Computed values

Formula, Space group, Case, Theory, Result
SrPbZrTiO6, Pmm2, uniaxial [001] strain of -1.5%, HSE06, computed lowest direct band-gap energy E_dir 4.277 eV
TaWGe, P3m1, -, LAK, formation energy from the elements 0.38 eV per atom